First-principles data

Crystal & Method & E_form [eV atom⁻¹] \\
\hline
NiAs-type lanthanum monoiodide & DFT (r2SCAN) & -1.26 \\